First-principles data

Formula	System	Theory	Remark	Result
β-Si3N4	complex of N-site O and Si-site C, lowest formation energy configuration for each q	HSE06 hybrid DFT	its two charges lie on unlike sites or axes; not checked against measurements	transition level above valence band (0/-1) 3.86 eV; pressure coefficient of the transition level's height above the valence band (0/-1) 12 meV/GPa; pressure coefficient of the transition level's depth below the conduction band (0/-1) 2 meV/GPa
underdense amorphous InGaZnO4 of density 4.75 g/cm³	O atom (bonded to 1 Ga and 2 Zn; 2.93 Å from the defect) at an O vacancy (charge +2; the missing O was bonded to 2 In and 1 Ga; nearest metals In at 2.1 Å, In at 2.3 Å, Ga at 2.7 Å, Ga at 3.3 Å and Ga at 3.9 Å)	r2SCAN meta-GGA	not checked against measurements; a learned potential made the glass; without the cell's charged background, about 0.2 eV higher per unit of positive charge; with the core hole its sign may differ	initial-state O 1s binding-energy shift (relative to its element's mean in the defect-free film) -0.21 eV; initial-state O 1s binding-energy shift (relative to the same atom without the defect) -0.04 eV
the gas-phase dissociative ionization e⁻ + RuH(CO)4 → RuH(CO)3⁺ + CO + 2 e⁻	-	r2SCAN-D4//ωB97X-D3(BJ)	not checked against measurements	thermochemical threshold energy at 0 K 9.09 eV
amorphous SiO2 on amorphous InGaZnO4	O atom (bonded to 1 Si at 1.67 Å and 2 In at 2.09 to 2.24 Å; 2.7 Å from the defect's centre; 0.3 Å into the amorphous SiO2 from the interface) at an O vacancy with added 2 F (charge 0; 1.3 Å into the amorphous InGaZnO4 from the interface) in a stack	PBEsol ΔSCF on HSE06 geometries	atoms' shifts narrowly missed their lab check; one small model of the interface; includes this model's interface dipole	core-level O 1s binding-energy shift (relative to the mean line inside the amorphous InGaZnO4 without the defect) 1.42 eV; initial-state part of the O 1s shift (relative to the mean line inside the amorphous InGaZnO4 without the defect) 0.75 eV; final-state (screening) part of the O 1s shift (relative to the mean line inside the amorphous InGaZnO4 without the defect) 0.67 eV
Ga vacancy near the interface of Al2O3 on GaN(0001)	interface 1: Ga-polar GaN(0001) against Al2O3, site 6.1 Å into GaN with 4 N neighbours	HISS	one site in one model; the defect moves or rebonds away from this site; not converged with the cell's size; a broken-symmetry spin state; the same calculation in HSE06 missed its lab check	effective correlation energy U (charge +2) 0.05 eV; effective correlation energy U (charge +1) 0.21 eV
N vacancy near the interface of a SiO2 layer on the polar faces of GaN	GaN side of interface 1, the Ga-face (0001) of GaN facing SiO2, 1.3 Å in, 4 Ga neighbours	HISS	one site in one model; one charge is only metastable; the defect moves or rebonds away from this site; includes a wider rearrangement of the stack; the same calculation in HSE06 missed its lab check	transition level above valence band of GaN (-1/-2) 4.95 eV; transition level above valence band of GaN (-1/-3) 4.78 eV
wurtzite AlN with Mg on 8.33% of the cation sites and Si on 8.33% of the cation sites	(0001) film at +1% biaxial strain, one quasi-random Al40Mg4Si4N48 cell	r2SCAN+rVV10	-	mean Bader charge of Al 2.50 e; mean Bader charge of Mg 1.69 e; mean Bader charge of Si 3.13 e; mean Bader charge of N -2.48 e
polar orthorhombic (Pca21) Hf0.5Zr0.5O2 with Er on 6.25% of the cation sites and compensating vacancies on 1.56% of the O sites	(111) film at 0% biaxial strain, one quasi-random Hf15Zr15Er2O63 cell	r2SCAN+rVV10	not checked against measurements	mean static permittivity (at fixed strain) 22.8; static permittivity normal to the film (at fixed strain) 22.5; mean optical permittivity 4.83; static permittivity along the long axis a (at fixed strain) 19.8; static permittivity along b (at fixed strain) 24.1; static permittivity along the polar axis c (at fixed strain) 24.5
atomic N adsorbed on hydroxylated bixbyite Y2O3(111), with 3.1 bridging OH per nm²	coverage 0.52 per nm²	r2SCAN+rVV10	a bond of the surface opens	shortest bond from adsorbate N to surface Y 2.35 Å; shortest bond from adsorbate N to surface O 1.36 Å
elementary step OCHCHCO* + * → OCCHCO* + H* on Co(0001)	-	harmonic transition-state theory on r2SCAN+rVV10//rev-vdW-DF2	the same calculation in rev-vdW-DF2 missed its lab check on barriers	log10 of the forward rate constant in s⁻¹ (200 °C) 9.2; log10 of the forward rate constant in s⁻¹ (300 °C) 9.9; log10 of the forward rate constant in s⁻¹ (400 °C) 10.4; log10 of the backward rate constant in s⁻¹ (300 °C, per site at unit coverages) 8.4; log10 of the reaction probability per collision from the gas (300 °C) 0.0
gas-phase reaction InHBr2 → InHBr + Br	-	CCSD(T)//PBE0-D3(BJ)	not checked against measurements	bond dissociation enthalpy at 298 K 331.4 kJ/mol
Mg substituting for Ru at the Σ5 (310)[001] symmetric tilt grain boundary in RuAl with the CsCl structure	one solute per 0.84 nm² of boundary area	DFT (PBEsol)	not checked against measurements	Rice-Wang change in the work of separation per solute atom (negative if embrittling) (solute at its most stable site on either fracture surface) -1.36 eV